First-principles data

At the PBEsol on HSE06 geometries level, a nearest-neighbor Si_Hf–W_Hf pair in baddeleyite-type hafnia (charge +1, spin 1/2, about C1 symmetry, nucleus: Hf with 7 O at 2.07 to 2.24 Å, 3.47 Å from the atom with the most spin) (remark: hardly checked against measurements for such a metal; the isotropic part lacks core polarization) shows an isotropic ¹⁷⁷Hf hyperfine coupling a of 8.26 MHz and an axial ¹⁷⁷Hf hyperfine coupling b (A∥ = a + 2b) of 0.56 MHz.